crystal & space group & case & theory & remark & result \\
\hline
MgYRh & Pnma & - & DFT-LDA & - & near-Fermi-level density of states (DOS, window half-width ≈ 0.4 eV) 0.528 states/eV per atom \\
silver sulfite & P21/c & (001) surface plane, thickness t = 4.7 Å & r²SCAN+D4 & - & γ_surf 0.49 J m-2 \\
ScZrRuGa & P4mm & neutral O_{i}, supercell size: 32 atoms & r²SCAN & - & near-Fermi-level density of states (DOS, window half-width ≈ 0.4 eV) 0.359 states/eV per atom \\
TiMoSe3Te & P3m1 & - & HSE & - & near-Fermi-level density of states (DOS, window half-width ≈ 0.4 eV) 0.226 states/eV per atom \\
Mg2PtSn & P4/mmm & - & WC & - & average band velocity magnitude at E_F 7.410 10⁵ m/s \\
delafossite LaCuO2 & - & Te_{Cu}, dopant: Te, 25% & GGA-PBEsol & doubtful & total spin moment per cell 0.115 Bohr magnetons; maximum spin magnetic moment on a single atom 0.018 Bohr magnetons \\
PbHg4Se5 & Imm2 & (100) surface plane, thickness t = 8.8 Å & HSE & - & mean nearest-neighbour distance 2.634 Å; height difference between the highest and lowest nuclei in the film 7.085 Å; min. internuclear distance 2.589 Å \\
Cd2Zn4S3Se3 & Pmm2 & - & DFT-LDA & - & theoretical width of the largest electronic gap close to E_F 0.832 eV; theoretical electronic gap between occupied and empty levels 0.832 eV \\